Calculated properties

Ba2AgCu2 in R-3m by PBEsol => c11 50.02 GPa, c12 34.56 GPa, c13 1.92 GPa, c33 27.46 GPa, c44 -7.38 GPa, free-carrier plasma energy averaged over all directions 3.094 eV